DFT results

[DFT (PBEsol)] Ge3Si5 [P3m1]: lowest optical phonon frequency at Γ (imaginary shown as negative) = 61.23 cm-1
[TPSS] YB6 [Pm-3m]: density of electronic states g(E) within roughly 0.2 eV on either side of the Fermi level = 0.119 states/eV per atom
[SevenNet-l3i5 (machine-learned potential)] Ti3Mo3C4Si2 [P3m1]: VRH shear modulus G = 77.82 GPa, isotropic Young's modulus in the Voigt–Reuss–Hill (VRH) scheme = 208.2 GPa, elastic stiffness constant C11 = 314.1 GPa, elastic stiffness constant C12 = 145.4 GPa, elastic stiffness constant C13 = 173.3 GPa, elastic stiffness constant C33 = 315.1 GPa
[DFT (PBE)] GeSi7 [I-42m]: ρ_calc = 2.688 g/cc, mean nearest-neighbour distance = 2.373 angstrom, unit cell dimension a = 5.499 angstrom, unit cell dimension c = 11.00 angstrom, average Ge-site bond length (4 nearest neighbors) = 2.417 angstrom